Calculated properties

[r²SCAN, from the Fermi surface] Au2Cs2Cl5 (P-1, triclinic): ⟨ωp⟩ = 2.10 eV
[r2SCAN meta-GGA] MgCaGe2O6 (R3, rhombohedral): electron effective mass m* = 0.38 m₀